Calculated properties

[r²SCAN shifted to the HSE06 gap] Sr2CaIrO6 [No. 225]: direct absorption at 589 nm = 0.61 per μm, efficiency of an ideal solar cell 0.5 μm thick by direct absorption = 14.0 %
[DFT-r2SCAN] SrReO3 [No. 12]: formation energy = -2.38 eV/atom
[DFT-r2SCAN] europium(II) tetraborate [No. 31]: field gradient Vzz (Eu) = 6.40 ×10²¹ V/m², field gradient's asymmetry (Eu) = 0.83, quadrupole coupling size (Eu) = 140 MHz, highest NQR line (Eu) = 38.0 MHz
[DFT-r2SCAN] MgZrPd6 [No. 123]: bulk modulus = 161 GPa